DFT results

r2SCAN meta-GGA predicts that KY3In2Se6 [C2/m] has a volume per atom of 28.8 Å³/atom. r2SCAN+rVV10 predicts that Zr₄HfSc₇Ca₄AsS₂₃ [P1] has a volume per atom of 23.3 Å³/atom. r2SCAN+rVV10 predicts that Li2Mg3BeIn2Te8 [P-4] has a total magnetic moment per atom of 0.00 μB/atom. r2SCAN+rVV10 predicts that SrPdF6 [R-3] has a modulus of elasticity in shear of 9 GPa and an E-modulus of 24 GPa. HSE06 hybrid DFT gives GeW2O8 [P212121] a calculated band-gap energy of 3.77 eV. DFT (PBEsol) gives titanium osmium silicide (Ti₂Os₃Si) [Cmmm] a volume per atom of 13.7 Å³/atom. r2SCAN meta-GGA predicts that LuBaHO₂ [P3₁] has a calculated density of 7.31 g/cm3, a decomposition energy (negative if stable) of 23 meV atom⁻¹ and a cohesive energy of the solid of 5.55 eV atom⁻¹. r2SCAN meta-GGA predicts that the (110) surface plane of Hf₃Ca₈GeO₁₆ [P2₁/m] has an E_surf of 1.15 J/m².